Computed values

[r2SCAN+SOC] Au4Ga3Sb3 in P3m1: mean density of states in a window of roughly ±0.4 eV centred on EF = 0.342 states/eV per atom
[rev-vdW-DF2] CaAgGe2 in Pnma: mean density of states in a window of roughly ±0.4 eV centred on EF = 0.281 states/eV per atom
[rev-vdW-DF2] NbWMoS6 in P3m1, neutral sulfur on the tungsten site, 36-atom supercell: mean density of states in a window of roughly ±0.4 eV centred on EF = 0.366 states/eV per atom
[r2SCAN+SOC] La2Pd3AgP4 in C222, gold incorporated on the palladium sublattice (4-fold site), 1-in-9 replacement: mean density of states in a window of roughly ±0.4 eV centred on EF = 0.316 states/eV per atom
[HSE06] PtCu6Zn in P4/mmm: mean density of states in a window of roughly ±0.4 eV centred on EF = 0.219 states/eV per atom
[PBEsol] ordered BaTa0.5Nb0.5O3 in Fm-3m, iron incorporated on the tantalum sublattice, 1-in-4 replacement (remark: doubtful): mean density of states in a window of roughly ±0.4 eV centred on EF = 0.259 states/eV per atom, M_tot per cell = 2.498 Bohr magnetons
[LDA] In10Sn4Bi in I4/m: mean density of states in a window of roughly ±0.4 eV centred on EF = 0.428 states/eV per atom
[MVS] Mg5Au6Ga in Immm: mean density of states in a window of roughly ±0.4 eV centred on EF = 0.250 states/eV per atom
[vdW-DF-C09] Zr3Ir2NiZn2Ga in Cm: mean density of states in a window of roughly ±0.4 eV centred on EF = 0.633 states/eV per atom
[PBEsol] Sc6PAs5 in C2/m, Se substituting for As (site 3 of 3), 1 in 20: mean density of states in a window of roughly ±0.4 eV centred on EF = 0.157 states/eV per atom
[r2SCAN] MoNi14Ge in P4/mmm, copper incorporated on the nickel sublattice (site 4 of 5), 1-in-28 replacement: mean density of states in a window of roughly ±0.4 eV centred on EF = 0.953 states/eV per atom, M_tot per cell = 11.44 Bohr magnetons, highest spin moment of any atom = 0.920 Bohr magnetons
[r2SCAN] MgZrCo in Cmcm: mean density of states in a window of roughly ±0.4 eV centred on EF = 0.677 states/eV per atom
[HISS] Zr4Sn2CN in P-3m1, neutral Zr vacancy (next to 3 N), 32-atom cell: mean density of states in a window of roughly ±0.4 eV centred on EF = 0.334 states/eV per atom
[r2SCAN] NbFeB4 in P6/mmm, neutral Fe vacancy, 24-atom cell: mean density of states in a window of roughly ±0.4 eV centred on EF = 0.322 states/eV per atom
[HISS] Y8ZnP3Te4 in R-3m, As substituting for P, 1 in 6: mean density of states in a window of roughly ±0.4 eV centred on EF = 0.307 states/eV per atom
[LDA] In5AlAs6 in P-1, neutral arsenic on the aluminum site, 48-atom supercell: mean density of states in a window of roughly ±0.4 eV centred on EF = 0.493 states/eV per atom
[PBEsol] YAu2Ga2 in Cmme, cadmium incorporated on the gallium sublattice (4-fold site), 1-in-12 replacement: mean density of states in a window of roughly ±0.4 eV centred on EF = 0.456 states/eV per atom
[PBEsol] V3Ta2NbC6 in P4mm, neutral V vacancy (site 3 of 3), 48-atom cell: mean density of states in a window of roughly ±0.4 eV centred on EF = 0.422 states/eV per atom
[PBEsol] LaB2C in R-3m: mean density of states in a window of roughly ±0.4 eV centred on EF = 0.303 states/eV per atom, maximum zone-centre phonon frequency ω_max of the modelled cell = 1358 1/cm
[MS1] PdAl2 in Fm-3m, molybdenum incorporated on the aluminum sublattice, 1-in-32 replacement: mean density of states in a window of roughly ±0.4 eV centred on EF = 0.391 states/eV per atom
[LDA] Pt5Se6Te4 in P-3m1, Ga substituting for Pt (next to 3 Se and 3 Te), 1 in 20: mean density of states in a window of roughly ±0.4 eV centred on EF = 0.340 states/eV per atom
[r2SCAN+SOC] Ti3Se4 in P63/m, gallium incorporated on the titanium sublattice, dopant: Ga, 5.56%: mean density of states in a window of roughly ±0.4 eV centred on EF = 0.638 states/eV per atom
[r2SCAN] ordered W0.5Mo0.5S0.5Te1.5 in Pm: mean density of states in a window of roughly ±0.4 eV centred on EF = 0.281 states/eV per atom
[HSE06] Ti3MoSi4 in Pmmm, Ta substituting for Mo, 1 in 4: mean density of states in a window of roughly ±0.4 eV centred on EF = 0.406 states/eV per atom
[r2SCAN] YbZn11 in I41/amd, neutral ytterbium on the zinc site (site 2 of 3), 24-atom supercell (remark: doubtful): mean density of states in a window of roughly ±0.4 eV centred on EF = 1.279 states/eV per atom
[r2SCAN] ScPt2Zn in I4/mmm, neutral scandium-site vacancy, 32-atom supercell: mean density of states in a window of roughly ±0.4 eV centred on EF = 0.290 states/eV per atom
[HSE03] Ta5BGe3 in P63/mcm: mean density of states in a window of roughly ±0.4 eV centred on EF = 0.367 states/eV per atom
[r2SCAN] ScHfPd6 in P4/mmm, copper incorporated on the palladium sublattice (next to 8 Pd and 4 Sc), 1-in-24 replacement (remark: doubtful): mean density of states in a window of roughly ±0.4 eV centred on EF = 0.178 states/eV per atom
[vdW-DF3-opt2] LaAlGe in P63/mmc: mean density of states in a window of roughly ±0.4 eV centred on EF = 0.425 states/eV per atom
[r2SCAN] ScCu5 in P6/mmm, Zn substituting for Cu (6-fold site), 1 in 30: mean density of states in a window of roughly ±0.4 eV centred on EF = 0.541 states/eV per atom
[r2SCAN+SOC] Y6BS5 in C2/m, neutral sulfur-site vacancy (site 2 of 3), 36-atom supercell: mean density of states in a window of roughly ±0.4 eV centred on EF = 0.331 states/eV per atom
[r2SCAN] LaIr2Al3 in Cmcm, neutral aluminum on the lanthanum site, 24-atom supercell: mean density of states in a window of roughly ±0.4 eV centred on EF = 0.412 states/eV per atom